Relaxed structures from a DFT study of these cases:
- an N vacancy with added H and F near the interface of Si3N4 on the polar faces of GaN
- an N vacancy near the interface of Si3N4 on the polar faces of GaN

They can include metastable forms and reference structures, such as a clean host or a free molecule. Learned potentials proposed many of the starting structures, and made any amorphous part.

A periodic cell (FGa75H22N145Si50, charge +3), relaxed in HSE06:
293
Lattice="11.4786 0 0 -0.4415 11.4701 0 -0.2932 -0.2245 23.9293" pbc="T T T"
H 7.248 10.28 0.034
N 10.161 1.23 0.445
N 0.03 6.63 0.544
N 9.185 4.405 0.689
N 6.996 1.966 0.827
N 3.84 2.714 0.84
N 0.763 3.566 0.837
N 6.132 4.981 0.767
N 2.17 8.858 0.839
N 10.54 9.634 0.796
N 4.305 11.089 0.781
N 1.688 0.433 0.869
N 3.058 5.777 0.897
N 8.308 7.356 0.943
N 5.271 8.08 0.912
N 7.419 10.398 1.021
Ga 8.743 2.499 1.243
Ga 9.233 10.972 1.31
Ga 6.531 0.268 1.442
Ga 0.404 1.682 1.353
Ga 5.69 3.173 1.403
Ga 10.954 4.875 1.41
Ga 4.756 6.262 1.412
Ga 1.782 7.032 1.36
Ga 10.137 7.839 1.35
Ga 0.843 10.181 1.386
Ga 3.379 0.902 1.451
Ga 2.582 4.08 1.461
Ga 7.847 5.56 1.458
Ga 3.919 9.338 1.492
Ga 7.003 8.612 1.573
N 0.358 1.744 3.34
N 8.802 2.504 3.274
N 10.972 4.833 3.34
N 10.108 7.846 3.328
N 9.224 10.938 3.302
N 6.536 0.194 3.406
N 3.481 0.948 3.409
N 5.656 3.261 3.374
N 2.573 4 3.412
N 7.88 5.55 3.394
N 4.82 6.317 3.395
N 1.695 7.092 3.358
N 3.912 9.365 3.419
N 0.818 10.123 3.369
N 7.009 8.611 3.488
Ga 7.017 1.996 3.935
Ga 1.686 0.453 3.966
Ga 10.097 1.238 3.978
Ga 3.903 2.733 4.015
Ga 0.807 3.508 3.984
Ga 9.22 4.263 3.965
Ga 6.102 5.027 4.006
Ga 3.026 5.805 3.961
Ga -0.044 6.599 4.003
Ga 8.357 7.332 4.014
Ga 5.226 8.083 4.047
Ga 2.125 8.863 4.011
Ga 10.535 9.651 3.96
Ga 7.462 10.434 3.992
Ga 4.348 11.158 4.045
N 7.014 1.987 5.929
N 9.227 4.268 5.937
N 3.028 5.804 5.948
N 10.536 9.652 5.94
N 1.694 0.459 5.958
N 10.102 1.222 5.957
N 3.905 2.742 5.98
N 0.816 3.511 5.955
N 6.115 5.029 5.968
N -0.055 6.58 5.969
N 8.349 7.343 6.001
N 5.225 8.096 6.001
N 2.133 8.875 5.975
N 7.461 10.421 5.963
N 4.348 11.16 6.003
Ga 7.886 5.522 6.515
Ga 6.99 8.646 6.526
Ga 6.562 0.214 6.576
Ga 3.449 0.966 6.6
Ga 0.388 1.732 6.603
Ga 8.77 2.482 6.561
Ga 5.674 3.233 6.566
Ga 2.583 4.023 6.579
Ga 10.993 4.784 6.571
Ga 4.783 6.297 6.576
Ga 1.726 7.084 6.575
Ga 10.138 7.885 6.557
Ga 3.892 9.377 6.594
Ga 0.819 10.159 6.597
Ga 9.224 10.916 6.589
N 8.768 2.492 8.534
N 5.673 3.23 8.54
N 11.005 4.793 8.544
N 7.887 5.549 8.51
N 1.724 7.088 8.539
N 6.997 8.634 8.535
N 6.558 0.19 8.56
N 3.454 0.966 8.574
N 0.399 1.73 8.595
N 2.587 4.023 8.559
N 4.796 6.288 8.553
N 10.118 7.906 8.575
N 3.896 9.358 8.554
N 0.82 10.15 8.59
N 9.222 10.909 8.57
Ga 8.338 7.351 8.809
Ga 9.233 4.28 9.088
Ga 6.121 5.003 9.109
Ga -0.037 6.591 9.115
Ga 5.225 8.083 9.103
Ga 10.102 1.228 9.175
Ga 7.003 1.975 9.159
Ga 3.899 2.747 9.192
Ga 0.848 3.51 9.222
Ga 3.017 5.797 9.179
Ga 2.132 8.863 9.197
Ga 7.459 10.414 9.162
Ga 4.326 11.146 9.153
Ga 1.717 0.447 9.261
Ga 10.556 9.7 9.26
N 9.231 4.336 11.029
F 8.3 7.349 11.031
N 10.081 1.238 11.127
N 7.009 1.963 11.145
N 6.149 4.973 11.092
N -0.045 6.632 11.054
N 5.249 8.039 11.07
N 4.296 11.087 11.105
N 3.898 2.761 11.166
N 0.845 3.538 11.236
N 3.033 5.806 11.16
N 2.136 8.83 11.173
N 7.462 10.393 11.156
N 1.737 0.441 11.258
N 10.57 9.777 11.321
Ga 6.479 0.179 11.713
Ga 8.795 2.535 11.687
Ga 10.988 4.859 11.659
Ga 7.862 5.411 11.728
Ga 4.815 6.24 11.655
Ga 3.903 9.291 11.715
Ga 3.505 0.965 11.85
Ga 0.37 1.719 11.845
Ga 5.658 3.176 11.758
Ga 1.713 7.048 11.823
Ga 10.389 7.992 11.834
Ga 6.838 8.751 11.78
Ga 2.614 4.047 11.925
Ga 9.145 11.028 11.908
Ga 0.986 10.152 12.026
H 3.795 1.107 13.437
H 0.211 1.522 13.384
N 6.125 -0.04 13.542
N 8.924 2.953 13.535
N 10.779 5.19 13.582
H 6.259 5.75 13.616
N 8.067 5.762 13.59
N 5.235 5.987 13.618
N 9.983 7.785 13.623
N 6.966 8.216 13.56
N 1.372 7.13 13.734
N 4.034 8.602 13.726
N 2.946 4.345 13.807
N 9.043 -0.011 13.936
N 5.577 3.092 13.861
H -0.045 4.513 14.021
N 1.574 9.815 13.96
H 6.55 3.316 14.098
Si 9.161 4.554 14.087
H 4.241 9.537 14.115
Si 8.4 7.415 14.159
Si 5.471 7.644 14.241
Si -0.22 6.798 14.299
Si 4.531 4.51 14.424
H 0.456 2.653 14.472
Si 2.346 8.328 14.51
H 9.348 10.985 14.505
Si 5.59 1.282 14.579
Si 6.977 11.178 14.635
Si 8.84 1.717 14.713
N 0.541 3.421 15.139
N 7.258 1.366 15.262
Si 2.156 3.932 15.288
Si 0.898 10.606 15.258
N 1.521 0.814 15.492
N 9.192 4.329 15.743
N 10.674 10.649 15.664
N 3.376 2.759 15.815
N 8.455 7.84 15.844
N 4.651 0.456 15.888
N 10.107 1.842 15.887
N 5.686 7.648 15.914
N 6.587 10.158 15.916
N -0.404 6.773 16.018
N 4.719 4.825 16.107
Si 10.608 3.461 16.183
N 2.799 8.034 16.169
Si -0.1 0.803 16.287
Si 3.018 1.192 16.266
H 9.024 5.099 16.378
N 1.946 5.266 16.408
Si 7.039 8.587 16.468
Si 9.797 7.575 16.916
Si 4.364 7.927 16.927
N 1.281 10.02 16.882
Si 5.271 10.864 16.932
Si 4.527 3.33 17.01
H 6.417 2.051 17.081
Si 3.438 5.389 17.228
Si 0.485 5.744 17.18
Si -0.373 10.195 17.296
N 4.235 9.576 17.513
N 11.065 4.212 17.614
Si 2.498 9.169 17.616
N 5.674 2.334 17.719
H 6.81 6.043 17.848
N 2.582 1.372 17.903
N 10.286 8.913 17.926
N -0.148 0.313 17.992
N 9.393 6.42 18.09
N 4.066 6.693 18.106
N 6.832 0.112 18.17
N 3.483 3.994 18.202
N 7.082 8.762 18.161
H 2.055 0.618 18.319
N 0.594 6.754 18.586
H 8.691 2.152 18.807
Si 7.923 5.983 18.813
Si 7.362 10.362 18.889
Si 2.672 2.718 18.954
N 9.657 2.207 19.107
Si 10.059 3.885 19.065
Si 5.88 1.27 19.169
N 8.358 4.42 19.348
N 2.105 8.845 19.33
Si 10.365 0.683 19.425
Si 10.563 6.51 19.387
N 8.976 10.674 19.487
Si 10.1 9.296 19.641
Si 6.502 8.119 19.738
Si 4.278 6.271 19.844
Si 1.599 7.264 19.945
N 4.974 -0.087 19.953
N 1.311 3.027 19.977
N 3.849 2.266 20.092
N 10.938 4.975 20.074
N 5.424 4.893 20.174
N 2.561 5.859 20.263
N 7.495 6.851 20.256
N 9.884 7.773 20.314
N 4.891 7.92 20.271
N 6.64 9.749 20.322
N 6.408 2.471 20.364
Si 7.113 4.039 20.45
N 2.137 0.32 20.491
Si 1.131 4.655 20.623
N -0.03 9.89 20.574
Si 1.714 10.065 20.577
Si 3.772 0.714 20.805
Si 4.902 3.351 20.762
Si 4.778 9.732 20.811
N 10.99 0.928 21.137
Si 1.129 1.594 21.061
H -0.39 10.699 21.095
N 0.688 7.359 21.542
Si 8.69 7.368 21.48
H 0.144 8.219 21.495
N 3.134 9.888 21.667
Si 7.26 10.09 21.924
N 8.368 0.276 22.15
N 7.361 4.299 22.181
N 0.775 4.827 22.326
N 8.195 8.738 22.328
N 4.514 3.624 22.413
N 9.545 6.022 22.362
N 5.526 10.14 22.404
H 7.562 0.827 22.462
N 4.07 0.933 22.475
Si 9.805 1.253 22.507
N 1.674 2.296 22.541
N 10.121 3.028 22.525
H 5.479 6.112 22.565
Si -0.169 6.231 22.646
Si 8.969 4.392 22.841
Si 5.782 4.717 22.943
Si 3.424 2.4 23.049
Si 0.377 3.348 23.044
Si 4.05 10.824 22.96
H 1.934 8.636 23.748
H 10.178 9.39 23.706
H 5.025 7.912 23.824
H 7.96 7.292 23.863

A periodic cell (FGa75H22N145Si50, charge +2, net moment 1 μB), relaxed in HSE06:
293
Lattice="11.4786 0 0 -0.4415 11.4701 0 -0.2932 -0.2245 23.9293" pbc="T T T"
H 7.253 10.288 0.033
N 10.165 1.234 0.449
N 0.034 6.633 0.544
N 9.188 4.408 0.69
N 7 1.968 0.825
N 3.844 2.717 0.841
N 0.766 3.569 0.838
N 6.136 4.984 0.767
N 2.173 8.861 0.84
N 10.544 9.638 0.798
N 4.308 11.092 0.782
N 1.691 0.436 0.868
N 3.061 5.78 0.893
N 8.312 7.36 0.941
N 5.274 8.083 0.91
N 7.423 10.402 1.02
Ga 8.746 2.502 1.25
Ga 9.237 10.975 1.318
Ga 6.535 0.271 1.447
Ga 0.408 1.685 1.359
Ga 5.695 3.176 1.408
Ga 10.957 4.878 1.414
Ga 4.759 6.265 1.416
Ga 1.786 7.035 1.364
Ga 10.14 7.843 1.355
Ga 0.847 10.185 1.393
Ga 3.382 0.905 1.455
Ga 2.586 4.085 1.465
Ga 7.85 5.564 1.46
Ga 3.922 9.341 1.495
Ga 7.006 8.616 1.574
N 0.361 1.746 3.343
N 8.806 2.507 3.276
N 10.975 4.836 3.341
N 10.112 7.849 3.327
N 9.227 10.942 3.305
N 6.54 0.197 3.407
N 3.483 0.951 3.409
N 5.659 3.264 3.374
N 2.575 4.004 3.412
N 7.883 5.553 3.391
N 4.823 6.32 3.393
N 1.699 7.095 3.358
N 3.916 9.368 3.419
N 0.822 10.126 3.372
N 7.012 8.614 3.484
Ga 7.02 1.998 3.944
Ga 1.689 0.456 3.976
Ga 10.1 1.24 3.988
Ga 3.906 2.737 4.021
Ga 0.81 3.512 3.992
Ga 9.221 4.268 3.973
Ga 6.106 5.031 4.013
Ga 3.03 5.809 3.969
Ga -0.041 6.602 4.009
Ga 8.36 7.336 4.019
Ga 2.129 8.865 4.018
Ga 10.538 9.654 3.97
Ga 7.465 10.435 4.002
Ga 5.232 8.086 4.054
Ga 4.351 11.161 4.052
N 7.016 1.989 5.929
N 9.228 4.273 5.938
N 3.031 5.808 5.948
N 10.539 9.655 5.942
N 1.696 0.463 5.961
N 10.103 1.224 5.962
N 3.907 2.745 5.978
N 0.818 3.514 5.958
N 6.12 5.032 5.967
N -0.052 6.583 5.968
N 8.352 7.346 5.989
N 5.231 8.099 6
N 2.138 8.879 5.977
N 7.464 10.421 5.967
N 4.351 11.162 6.004
Ga 7.889 5.535 6.531
Ga 6.999 8.642 6.548
Ga 6.565 0.215 6.588
Ga 3.454 0.969 6.609
Ga 0.39 1.735 6.613
Ga 8.77 2.488 6.572
Ga 5.677 3.237 6.574
Ga 2.586 4.027 6.588
Ga 10.993 4.79 6.58
Ga 4.788 6.301 6.586
Ga 1.729 7.088 6.584
Ga 10.134 7.886 6.571
Ga 3.899 9.378 6.605
Ga 0.822 10.161 6.608
Ga 9.226 10.917 6.604
N 8.766 2.495 8.537
N 5.671 3.23 8.534
N 11.004 4.798 8.548
N 7.886 5.552 8.512
N 4.798 6.292 8.548
N 1.73 7.093 8.541
N 7.003 8.635 8.535
N 6.558 0.195 8.563
N 3.457 0.968 8.573
N 0.399 1.734 8.599
N 2.589 4.027 8.56
N 10.127 7.91 8.559
N 3.904 9.359 8.558
N 0.829 10.156 8.593
N 9.224 10.912 8.582
Ga 8.345 7.355 8.902
Ga 9.231 4.282 9.106
Ga 6.11 5.002 9.133
Ga -0.033 6.601 9.119
Ga 5.235 8.08 9.124
Ga 10.1 1.235 9.187
Ga 6.998 1.98 9.174
Ga 3.901 2.749 9.202
Ga 0.85 3.518 9.23
Ga 3.025 5.803 9.194
Ga 2.143 8.867 9.21
Ga 7.455 10.417 9.185
Ga 4.328 11.147 9.166
Ga 1.721 0.454 9.271
Ga 10.565 9.704 9.274
F 8.581 8 10.92
N 9.221 4.322 11.046
N 10.076 1.256 11.135
N 6.102 4.925 11.096
N -0.042 6.648 11.056
N 5.262 8.041 11.079
N 4.289 11.093 11.112
N 6.997 1.97 11.152
N 3.886 2.755 11.167
N 0.838 3.551 11.237
N 3.033 5.811 11.156
N 2.149 8.84 11.181
N 7.436 10.44 11.173
N 1.742 0.461 11.261
N 10.622 9.825 11.341
Ga 10.973 4.874 11.641
Ga 7.843 5.562 11.566
Ga 6.47 0.193 11.724
Ga 8.775 2.548 11.693
Ga 4.826 6.234 11.713
Ga 3.922 9.29 11.737
Ga 0.367 1.732 11.845
Ga 5.644 3.178 11.779
Ga 1.719 7.053 11.82
Ga 10.37 8.023 11.807
Ga 6.878 8.739 11.768
Ga 3.505 0.973 11.857
Ga 2.614 4.056 11.924
Ga 9.145 11.036 11.892
Ga 0.997 10.169 12.025
H 3.791 1.116 13.449
H 0.211 1.533 13.386
N 6.106 -0.018 13.553
N 8.918 2.946 13.551
N 10.763 5.204 13.579
N 5.14 6.039 13.618
N 9.992 7.779 13.612
N 6.986 8.245 13.574
N 8.071 5.775 13.657
N 1.383 7.137 13.737
N 4.056 8.641 13.735
N 2.949 4.308 13.803
N 9.029 -0.003 13.95
N 5.564 3.101 13.87
H 7.091 5.584 13.908
H -0.058 4.521 14.013
N 1.581 9.82 13.966
H 6.541 3.304 14.099
Si 9.19 4.527 14.099
H 4.269 9.572 14.125
Si 8.422 7.502 14.178
Si 5.475 7.594 14.217
Si -0.208 6.812 14.297
Si 4.548 4.609 14.379
H 0.454 2.656 14.467
Si 2.375 8.338 14.499
H 9.329 10.983 14.51
Si 5.569 1.304 14.584
Si 6.957 11.189 14.637
Si 8.831 1.709 14.729
N 0.542 3.425 15.134
N 7.246 1.375 15.277
Si 2.171 3.92 15.277
Si 0.903 10.602 15.264
N 1.514 0.81 15.505
N 10.677 10.637 15.678
N 3.361 2.744 15.836
N 9.204 4.322 15.757
N 4.644 0.454 15.904
N 10.107 1.837 15.9
N 5.701 7.647 15.909
N 8.474 7.885 15.86
N 6.582 10.171 15.925
N -0.401 6.779 16.02
N 4.707 4.823 16.096
Si 10.623 3.452 16.19
N 2.808 8.037 16.17
Si -0.102 0.795 16.29
Si 3.011 1.183 16.284
H 9.065 5.11 16.376
N 1.948 5.261 16.403
Si 7.032 8.601 16.466
Si 9.81 7.588 16.924
Si 4.376 7.923 16.914
N 1.294 10.024 16.893
Si 5.267 10.867 16.934
Si 4.525 3.331 16.993
H 6.41 2.047 17.074
Si 3.442 5.39 17.216
Si 0.495 5.744 17.175
Si -0.357 10.196 17.308
N 4.246 9.57 17.522
N 11.072 4.212 17.619
Si 2.511 9.163 17.614
N 5.674 2.341 17.718
H 6.814 6.047 17.848
N 2.58 1.362 17.923
N 10.305 8.914 17.944
N -0.145 0.312 18.002
N 9.398 6.426 18.091
N 4.067 6.694 18.103
N 6.836 0.117 18.176
N 3.489 3.997 18.201
N 7.086 8.767 18.164
H 2.057 0.613 18.349
N 0.6 6.751 18.587
H 8.705 2.151 18.778
Si 7.928 5.988 18.811
Si 7.365 10.366 18.892
Si 2.676 2.724 18.951
N 9.659 2.208 19.114
Si 10.064 3.887 19.067
Si 5.885 1.276 19.164
N 8.361 4.425 19.348
N 2.108 8.846 19.335
Si 10.368 0.684 19.43
Si 10.568 6.512 19.387
N 8.978 10.675 19.497
Si 6.503 8.122 19.736
Si 10.106 9.299 19.652
Si 4.281 6.273 19.835
Si 1.604 7.265 19.945
N 4.976 -0.08 19.955
N 1.312 3.029 19.978
N 3.843 2.275 20.102
N 10.94 4.977 20.078
N 5.428 4.898 20.176
N 2.565 5.86 20.267
N 7.499 6.856 20.256
N 9.89 7.773 20.319
N 4.894 7.923 20.272
N 6.642 9.752 20.325
N 6.408 2.476 20.364
Si 7.115 4.043 20.448
N 2.141 0.32 20.501
Si 1.134 4.657 20.623
N -0.026 9.89 20.589
Si 1.72 10.064 20.582
Si 3.775 0.721 20.806
Si 4.903 3.357 20.762
Si 4.782 9.736 20.81
N 10.994 0.932 21.142
Si 1.134 1.598 21.062
H -0.382 10.703 21.108
N 0.694 7.359 21.545
Si 8.693 7.37 21.481
H 0.15 8.22 21.499
N 3.14 9.887 21.672
Si 7.263 10.092 21.925
N 8.372 0.278 22.155
N 7.365 4.302 22.18
N 0.777 4.829 22.327
N 8.2 8.74 22.328
N 4.519 3.628 22.415
N 9.548 6.024 22.365
N 5.53 10.144 22.406
H 7.568 0.825 22.479
N 4.075 0.936 22.477
Si 9.809 1.255 22.512
N 1.678 2.3 22.543
N 10.124 3.03 22.528
H 5.484 6.114 22.566
Si -0.166 6.233 22.648
Si 8.972 4.394 22.843
Si 5.787 4.719 22.944
Si 0.381 3.351 23.046
Si 4.055 10.827 22.962
Si 3.429 2.403 23.05
H 1.937 8.64 23.75
H 10.182 9.396 23.708
H 5.026 7.915 23.822
H 7.965 7.296 23.862

A periodic cell (FGa75H22N145Si50, charge +1), relaxed in HSE06:
293
Lattice="11.4786 0 0 -0.4415 11.4701 0 -0.2932 -0.2245 23.9293" pbc="T T T"
H 7.239 10.29 0.027
N 10.161 1.23 0.444
N 0.028 6.63 0.543
N 9.184 4.404 0.686
N 6.992 1.964 0.814
N 3.837 2.714 0.836
N 0.762 3.565 0.834
N 6.13 4.982 0.762
N 2.163 8.857 0.839
N 10.536 9.634 0.794
N 4.302 11.088 0.776
N 1.683 0.432 0.864
N 3.051 5.777 0.886
N 8.304 7.357 0.935
N 5.264 8.08 0.902
N 7.415 10.4 1.014
Ga 8.739 2.497 1.242
Ga 9.229 10.971 1.313
Ga 6.527 0.269 1.443
Ga 3.374 0.902 1.449
Ga 0.401 1.682 1.358
Ga 5.688 3.172 1.4
Ga 10.953 4.875 1.41
Ga 4.749 6.263 1.408
Ga 1.778 7.031 1.367
Ga 10.133 7.839 1.352
Ga 0.838 10.182 1.393
Ga 2.58 4.082 1.463
Ga 7.844 5.561 1.455
Ga 3.913 9.339 1.491
Ga 6.997 8.613 1.567
N 0.351 1.744 3.34
N 8.795 2.5 3.264
N 10.967 4.835 3.334
N 10.1 7.846 3.322
N 9.217 10.937 3.299
N 6.528 0.194 3.4
N 3.471 0.947 3.404
N 5.646 3.257 3.363
N 2.565 4.002 3.409
N 7.871 5.548 3.384
N 4.807 6.319 3.382
N 1.685 7.092 3.358
N 3.903 9.365 3.413
N 0.809 10.122 3.37
N 6.999 8.612 3.476
Ga 7.008 1.996 3.943
Ga 1.678 0.452 3.978
Ga 10.089 1.236 3.986
Ga 3.894 2.732 4.02
Ga 0.799 3.511 3.994
Ga 9.214 4.26 3.961
Ga 6.087 5.026 4
Ga 3.018 5.807 3.976
Ga -0.055 6.6 4.014
Ga 8.347 7.333 4.016
Ga 5.218 8.082 4.05
Ga 2.117 8.863 4.022
Ga 10.526 9.648 3.973
Ga 7.453 10.433 3.998
Ga 4.339 11.157 4.051
N 7.001 1.988 5.923
N 9.221 4.26 5.914
N 6.089 5.024 5.944
N 10.524 9.647 5.944
N 1.681 0.458 5.959
N 10.091 1.22 5.956
N 3.889 2.741 5.974
N 0.801 3.516 5.956
N 3.013 5.809 5.951
N -0.073 6.584 5.972
N 8.333 7.339 5.982
N 5.212 8.095 5.99
N 2.123 8.876 5.977
N 7.452 10.423 5.956
N 4.337 11.158 5.998
Ga 7.866 5.507 6.497
Ga 6.978 8.645 6.539
Ga 6.551 0.214 6.588
Ga 3.439 0.964 6.611
Ga 0.377 1.735 6.616
Ga 8.757 2.484 6.572
Ga 5.659 3.235 6.576
Ga 2.57 4.026 6.593
Ga 10.973 4.789 6.588
Ga 4.775 6.299 6.596
Ga 1.707 7.088 6.597
Ga 10.11 7.883 6.586
Ga 3.885 9.374 6.611
Ga 0.806 10.156 6.618
Ga 9.214 10.913 6.608
N 7.855 5.504 8.433
N 8.75 2.49 8.531
N 5.649 3.224 8.532
N 1.698 7.096 8.548
N 6.983 8.641 8.511
N 6.544 0.193 8.555
N 3.441 0.963 8.569
N 0.386 1.738 8.594
N 2.568 4.028 8.556
N 10.977 4.805 8.553
N 4.785 6.293 8.556
N 10.075 7.909 8.587
N 3.89 9.357 8.557
N 0.81 10.151 8.595
N 9.216 10.912 8.577
Ga 8.289 7.309 8.834
Ga 9.195 4.287 9.108
Ga 6.102 4.994 9.145
Ga 10.087 1.236 9.185
Ga 6.982 1.978 9.178
Ga 3.878 2.747 9.204
Ga 0.826 3.526 9.238
Ga 3.001 5.806 9.198
Ga -0.069 6.611 9.155
Ga 5.226 8.086 9.15
Ga 2.131 8.868 9.225
Ga 7.446 10.414 9.178
Ga 4.315 11.145 9.173
Ga 1.706 0.453 9.277
Ga 10.549 9.704 9.307
F 7.671 6.888 10.653
N 9.178 4.344 11.043
N 10.071 1.267 11.125
N 6.044 4.901 11.111
N 2.99 5.823 11.149
N -0.102 6.692 11.081
N 5.268 8.066 11.095
N 4.283 11.101 11.114
N 6.985 1.973 11.153
N 3.851 2.753 11.161
N 0.807 3.57 11.234
N 2.155 8.851 11.186
N 7.439 10.446 11.152
N 1.736 0.474 11.255
N 10.652 9.867 11.347
H 8.709 8.309 11.486
Ga 6.469 0.184 11.72
Ga 8.776 2.548 11.695
Ga 10.94 4.906 11.659
Ga 4.783 6.256 11.713
Ga 0.359 1.742 11.841
Ga 5.601 3.158 11.786
Ga 7.736 5.347 11.803
Ga 1.675 7.075 11.828
Ga 6.963 8.706 11.77
Ga 3.935 9.293 11.757
Ga 3.491 0.975 11.861
Ga 2.588 4.069 11.927
Ga 10.25 8.07 11.861
Ga 9.152 11.038 11.881
Ga 0.999 10.175 12.027
H 3.768 1.111 13.445
H 0.21 1.537 13.382
N 8.949 2.965 13.545
N 6.122 0.001 13.554
N 10.829 5.202 13.596
N 8.147 5.79 13.584
N 5.047 6.074 13.601
N 7.001 8.245 13.587
N 10.052 7.832 13.706
N 4.08 8.668 13.747
N 2.951 4.28 13.803
N 1.422 7.139 13.752
N 9.04 0.008 13.937
N 5.569 3.108 13.871
H 0.017 4.529 14.005
N 1.601 9.829 13.967
H 6.543 3.352 14.08
Si 9.201 4.576 14.085
H 4.297 9.597 14.137
Si 8.438 7.428 14.154
Si 5.502 7.584 14.205
Si -0.176 6.824 14.311
Si 4.554 4.63 14.366
H 0.467 2.65 14.477
Si 2.405 8.347 14.494
H 9.34 10.991 14.492
Si 5.603 1.322 14.592
Si 6.975 11.19 14.632
Si 8.847 1.728 14.717
N 0.564 3.4 15.163
N 7.268 1.38 15.283
Si 2.186 3.908 15.282
Si 0.912 10.6 15.262
N 1.531 0.806 15.51
N 9.22 4.334 15.746
N 10.686 10.645 15.677
N 3.38 2.737 15.845
N 4.667 0.457 15.906
N 10.113 1.84 15.904
N 5.705 7.642 15.907
N 8.475 7.836 15.861
N 6.604 10.168 15.923
N -0.373 6.766 16.041
N 4.711 4.825 16.091
Si 10.628 3.459 16.183
N 2.818 8.039 16.176
Si -0.09 0.802 16.286
Si 3.03 1.177 16.285
H 9.058 5.112 16.371
N 1.959 5.25 16.413
Si 7.049 8.581 16.447
Si 9.817 7.571 16.911
Si 4.389 7.924 16.91
N 1.298 10.022 16.896
Si 5.284 10.86 16.925
Si 4.542 3.334 16.989
H 6.424 2.046 17.072
Si 3.456 5.389 17.212
Si 0.506 5.735 17.181
Si -0.355 10.194 17.3
N 4.258 9.572 17.525
N 11.077 4.204 17.625
Si 2.521 9.161 17.606
N 5.693 2.345 17.72
H 6.821 6.044 17.848
N 2.595 1.356 17.926
N 10.311 8.908 17.937
N -0.138 0.311 18.002
N 9.409 6.422 18.099
N 4.077 6.693 18.105
N 6.851 0.115 18.174
N 3.509 3.998 18.205
N 7.092 8.764 18.155
H 2.055 0.613 18.341
N 0.612 6.74 18.601
H 8.73 2.142 18.719
Si 7.937 5.986 18.807
Si 2.685 2.725 18.945
Si 7.375 10.358 18.882
N 9.658 2.203 19.122
Si 10.068 3.883 19.064
Si 5.904 1.272 19.158
N 8.365 4.421 19.347
N 2.119 8.842 19.334
Si 10.373 0.68 19.423
Si 10.576 6.507 19.389
N 8.986 10.668 19.496
Si 10.115 9.293 19.64
Si 6.51 8.12 19.723
Si 4.287 6.272 19.83
Si 1.613 7.262 19.947
N 4.986 -0.077 19.954
N 1.317 3.028 19.973
N 3.836 2.28 20.113
N 10.94 4.971 20.085
N 5.435 4.897 20.18
N 2.575 5.858 20.275
N 7.505 6.855 20.253
N 9.901 7.771 20.322
N 4.903 7.921 20.271
N 6.648 9.749 20.318
N 6.409 2.473 20.366
Si 7.117 4.041 20.443
N 2.147 0.317 20.501
Si 1.138 4.654 20.62
N -0.018 9.886 20.583
Si 1.726 10.061 20.574
Si 3.781 0.722 20.801
Si 4.906 3.356 20.76
Si 4.79 9.734 20.803
N 10.999 0.93 21.138
Si 1.139 1.596 21.054
H -0.376 10.697 21.101
Si 8.697 7.369 21.475
H 0.157 8.219 21.502
N 0.701 7.358 21.553
N 3.147 9.885 21.667
Si 7.268 10.088 21.918
N 8.376 0.275 22.149
N 7.367 4.299 22.178
N 0.78 4.826 22.327
N 8.203 8.737 22.328
N 4.52 3.627 22.414
N 9.549 6.022 22.363
N 5.536 10.144 22.402
H 7.57 0.823 22.466
N 4.077 0.934 22.475
Si 9.812 1.253 22.503
N 1.679 2.297 22.539
N 10.124 3.028 22.525
H 5.49 6.115 22.564
Si -0.164 6.23 22.645
Si 8.973 4.392 22.839
Si 5.788 4.718 22.939
Si 3.429 2.401 23.044
Si 0.382 3.347 23.042
Si 4.057 10.824 22.955
H 1.924 8.633 23.748
H 10.173 9.39 23.704
H 5.015 7.914 23.814
H 7.96 7.295 23.855
